When a short-circuited metal-ferroelectric-metal capacitor of P4mm BaTiO<sub>3</sub>(001) with RuO<sub>2</sub>-terminated SrRuO<sub>3</sub>(001) as the metal (17 cation planes thick, ending in BaO, at -2% biaxial strain, cubic perovskite SrRuO3 strained to fit the film, abrupt single-domain model, at the interface that the polarization points toward) is calculated with r2SCAN+rVV10 (remark: not checked against measurements), the areal density of contacts from the film's O to the electrode's Ru is 6.6 per nm², the shortest length of contacts from the film's O to the electrode's Ru is 2.12 Å, the mean length of contacts from the film's O to the electrode's Ru is 2.12 Å, the areal density of contacts from the film's Ba to the electrode's O is 26.5 per nm², the shortest length of contacts from the film's Ba to the electrode's O is 2.77 Å and the mean length of contacts from the film's Ba to the electrode's O is 2.77 Å. When an orthorhombic (Pca2_1) Hf<sub>0.5</sub>Zr<sub>0.5</sub>O<sub>2</sub>(111) ferroelectric capacitor with Ru(0001) electrodes at zero bias (6 cation planes thick, ordered alloy, hcp Ru strained to fit the film, abrupt single-domain model, polarization counted from cubic fluorite, with La in place of all the outermost cations and 1/2 O removed for each outermost cation at its top interface, polarized away from the top interface, at the interface that the polarization points toward) is calculated with r2SCAN+rVV10 (remark: not checked against measurements), the areal density of contacts from the film's O to the electrode's Ru is 6.6 per nm², the shortest length of contacts from the film's O to the electrode's Ru is 2.04 Å, the mean length of contacts from the film's O to the electrode's Ru is 2.08 Å, the areal density of contacts from the film's Zr to the electrode's Ru is 17.7 per nm², the shortest length of contacts from the film's Zr to the electrode's Ru is 2.97 Å and the mean length of contacts from the film's Zr to the electrode's Ru is 3.42 Å.